Computed values

formula, space group, method, result
Rb2NaPuOF5, I4mm, DFT-r2SCAN, electron effective mass for density of states calculations 20 mₑ; electron effective density of states (Nc) at room temperature 2.2e+21 cm⁻³; energy separation to the next conduction band of the same spin 0.20 eV; ΔE from CBM to opposite-spin CBM 1.27 eV; hole density-of-states effective mass 29 mₑ; N_v at room temperature 3.8e+21 cm⁻³
TlIn3Br8, C2/m, r2SCAN+rVV10, energy spacing of the two uppermost valence bands 0.41 eV